Simulation summary

When CHI$_3$ in No. 173 (P = 8 GPa) is calculated with r2SCAN+D3(BJ) (remark: doubtful), the directionally averaged hole effective mass (harmonic mean) is 0.476 m_0.
When LaScAl2O6 in Imm2 is calculated with GGA-PBEsol, the directionally averaged hole effective mass (harmonic mean) is 1.092 m_0.
We ran rVV10 on silicon monosulfide (SiS) in No. 36 (under uniaxial strain of +0.75% in the [100] direction) (remark: doubtful: the gap is so narrow that the bands may be crossed or inverted) and found that its computed smallest direct gap is 0.188 eV.
When Mg$_2$PAs$_3$ in No. 36 is calculated with GAM, the θ$_D$ from the mean sound velocity is 294.8 K.